Simulation summary

According to r²SCAN+rVV10, a C atom (in a molecule with no bond to the surface; bonded to 3 H and C; one of 6 alike) of intact adsorbed W(NtBu)2(NMe2)2 on α-cristobalite SiO2(101) surface with 4.9 single silanol groups per nm² (surface concentration Γ = 0.61 nm⁻²) has a bonded C–H distance of 1.09 angstrom, a C-C bond distance of 1.53 angstrom and a height above the topmost non-hydrogen atom of the adsorbate-free surface of 3.3 angstrom.